Simulation summary

Rb3CaCu2F9 [P-3m1]
functional: HSE06
calculated band gap: 3.42 eV

monoclinic CsKZnI₄ (cesium potassium zinc iodide) [P2₁/m]
functional: r2SCAN+rVV10
calculated band gap: 3.65 eV